Computed values

* B82 Ni₂In: r2SCAN density 9.412 g/cm³, mean distance to the nearest neighbour 2.508 Å, lattice constant a 4.269 Å, lattice constant c 5.191 Å, mean distance from the In site to its 11 nearest neighbours 2.664 Å; vs expt.: a = 4.179, c = 5.131 Å (β, Ni2In type)
* Si₃Ge₂Sn in #156: GFN1-xTB (tight binding) (remark: without LO-TO splitting) top optical phonon 413 cm-1